Simulation summary

We ran r2SCAN on pyrite-type RhO<sub>2</sub> and found that its Rh 4d electron count per atom (filled states) is 7.0, its barycentre of the filled part of the Rh 4d band referenced to the Fermi energy is -3.41 eV, its O 2p electron count per atom (filled states) is 4.8 and its barycentre of the filled part of the O 2p band referenced to the Fermi energy is -4.54 eV.

When orthorhombic copper manganese chromium sulfide Cu<sub>2</sub>MnCr<sub>3</sub>S<sub>8</sub> (Pmna) is calculated with r2SCAN, the S 3p electron count per atom (filled states) is 4.7 and the barycentre of the filled part of the S 3p band referenced to the Fermi energy is -3.50 eV.

We ran r2SCAN on tetragonal F7 Fr3 Se1 (P4/mbm) and found that its Se 4p electron count per atom (filled states) is 1.7, its DOS-weighted average of E − E<sub>VBM</sub> over occupied Se 4p states is -6.42 eV, its F 2p electron count per atom (filled states) is 5.6 and its DOS-weighted average of E − E<sub>VBM</sub> over occupied F 2p states is -2.91 eV.

We ran r2SCAN+rVV10 on tetragonal radium strontium bromide Ra<sub>4</sub>SrBr<sub>10</sub> (I4/m) and found that its Br 4p electron count per atom (filled states) is 5.8 and its DOS-weighted average of E − E<sub>VBM</sub> over occupied Br 4p states is -1.01 eV.